DFT results

TiPtNi2Si4 (No. 6), [001] axis strained uniaxially by -2% by PET-OMat-S (machine-learned potential) -> volume 14 Å³ per atom
Cu2In3Sb2 (C2/m) by r²SCAN -> volume 22 Å³ per atom
YLuO3 (Pnma), -1.5% biaxial strain in the (100) plane by MACE-MPA-0 (machine-learned potential) -> volume 13 Å³ per atom
LaFCl2 (No. 194), biaxially strained by +0.8% in the (0001) plane by r²SCAN+D3(BJ) -> volume 24 Å³ per atom